HfTa2Al2, (100)-oriented film, with a thickness of about 11 Å, orientation given in the ordered crystal's own axes by PBEsol → WF 4.21 eV
BaCuSF, (100)-oriented film, ≈8-Å-thick layer by HLE17 → ionization energy 4.89 eV
MnPt3O6 (Cmmm), neutral O vacancy (3-fold site), 30-atom cell by r²SCAN+rVV10 (remark: not the ground state; doubtful: the moment doesn't fit the electron count, so bands are partly filled on this k-mesh) → net spin magnetisation per cell 13.83 μB, largest on-site spin moment 4.364 μB
K3CrH6 (Fm-3m) by DD-RSH-CAM → calculated largest Eg near the Fermi energy 6.524 eV, calculated occupied-unoccupied gap 6.524 eV, largest on-site spin moment 3.158 μB
(010) monoclinic Rb2HOCl surface (No. 11), t_film = 8.8 Å by r²SCAN → ionization energy 4.92 eV
(100) tetragonal BaAuIn2Si surface (No. 107), t_film = 6.9 Å by r²SCAN → mean nearest-neighbour (NN) spacing 2.819 Å, film thickness (nucleus to nucleus) 5.309 Å, shortest interatomic distance 2.478 Å
orthorhombic ordered Sn0.25Si0.25Ge0.5 (No. 44) by HSE06 → calculated band gap 0.27 eV
monoclinic Ba2Zn2SeS3 (No. 6) by PBEsol → density 3.853 g cm⁻³, mean nearest-neighbour (NN) spacing 2.554 Å, length of lattice vector a 6.931 Å, cell length b 5.179 Å, cell length c 6.978 Å, conventional unit-cell parameter β 92.92 deg